DFT results

Crystal & Symmetry & System & Theory & Remark & Highest optical phonon frequency at Γ [cm^-1] \\
\hline
GePTe3 & R-3 & +1.5% biaxial strain in the (0001) plane & vdW-DF3-opt2 & without LO-TO splitting & 277 \\
CaHP & Pnma & - & PBEsol & without LO-TO splitting & 2107 \\
Na2KPS4 & I-42m & on the lattice of Na2TlPS4 & r2SCAN & without LO-TO splitting & 535 \\
Sr$_2$YScNi$_4$Zn$_2$ & C222 & at the lattice parameters of Sr$_2$YScPt$_4$Zn$_2$ & r2SCAN & without LO-TO splitting & 187 \\